Computed values

With DFT-r2SCAN, we obtain for an O atom (bonded to 4 Zn; 2.82 Å from the defect) at an O vacancy (charge 0; the missing O was bonded to 1 In and 3 Zn; nearest metals Zn at 1.5 Å, Zn at 1.7 Å, Zn at 1.7 Å, Zn at 2.7 Å and In at 3.0 Å) in amorphous oxide of In and Zn in the atomic ratio 1:1 (remark: not checked against measurements; a learned potential made the glass; it may ionize in a larger cell; includes a lasting rearrangement of the glass; with the core hole its sign may differ) an initial-state O 1s core-level shift (CLS) from the mean O binding energy in the defect-free film of 0.14 eV and an initial-state contribution to the O 1s binding energy shift, referenced to the same atom with no defect present of 0.13 eV.
Calculations on gaseous V(OH)2⁺ (triplet, cation of: dihydroxovanadium) with ωB97X-D3(BJ) yield a distance from central V to ligand O of 1.713 Å and a bond angle ∠(O–V–O) of 179 deg.
With CCSD(T)//PBE0-D3(BJ), we obtain for the gas-phase reaction Sc(NEtMe)3 + NH3 → Sc(NH2)(NEtMe)2 + HNEtMe (remark: not checked against measurements) a ΔrH(298 K) of 7.8 kJ/mol.
With r2SCAN+rVV10, we obtain for a free-standing (100) film of 6 cation layers cut from monoclinic (P21/c) ZrO2 (with 1 × (O replaced by NH) on each face per 28 Å² cell) (remark: not checked against measurements; sensitive to the arrangement of H) a magnitude of the vacuum potential step across the slab of 0.00 eV and an ionization energy shift with respect to the bare film (referenced to the bulk band edge, average of both faces) of -1.44 eV.
With PBE0-D3(BJ)//ωB97X-D3(BJ), we obtain for gaseous SiH2(iBu) (name: dihydrido(isobutyl)silicon) (remark: not checked against measurements) an IE_v of 7.94 eV, a first adiabatic ionization energy of 6.77 eV, an EA_vert of 0.54 eV and an E(neutral) − E(anion) at the anion's equilibrium geometry of 1.62 eV.
Calculations on a P atom occupying a Si lattice site in quartz (SiO2) (P3_221) (N↑ − N↓ equivalent to 0 μB at q = +1 and 1 μB at q = 0) with HISS (remark: one charge is never the lowest (negative U); such values missed their lab check) yield a Franck–Condon shift dFC in charge state +1, from the geometry of charge state 0 of 4.04 eV, a Huang-Rhys parameter for charge state +1, from the relaxed geometry of charge state 0 of 95, an effective mode energy in charge state +1, one-dimensional +1/0 configuration coordinate of 40 meV, an effective mode energy in charge state 0, one-dimensional +1/0 configuration coordinate of 43 meV and a full width at half maximum of the emission band at 0 K for hole capture at charge 0 of 0.88 eV.
Calculations on a surface Si atom (bonded to 3 Co and 3 Si, and to C of the adsorbate; level with the adsorbate-free surface's top heavy atom) beside intact adsorbed CH2 on CoSi2(111) (bare, Si-Co-Si termination) (coverage = 0.91/nm2) with r2SCAN ΔSCF on r2SCAN+rVV10 geometries (remark: its lab check passed, but had no case like this) yield an EB(Si 2p3/2) (EF = 0, calibrated to one experimental line) of 98.85 eV, a Si 2p3/2 core-level shift with respect to the substrate line of -0.54 eV, a Si 2p3/2 BE shift from the substrate line (initial-state part only) of -0.58 eV and a relaxation contribution to the Si 2p3/2 chemical shift with respect to the substrate peak of 0.04 eV.
With r2SCAN+rVV10, we obtain for the etch step *IrBr + *Br → IrBr2(g) (the Ir is an adatom, and takes Br from the terrace) on Ir(111) with its terrace covered by 1.0 Br per nm² (in-plane supercell area: 1.02 nm2) (remark: the saddle may be that of another motion) a Bader charge of the reacting Br atom at the transition state of -0.30 e.